Computed values

ordered CdSe0.75Te0.25 in P3m1, -1.2% biaxial strain parallel to (0001)
functional: HSE06 hybrid DFT
theoretical smallest direct gap: 0.859 eV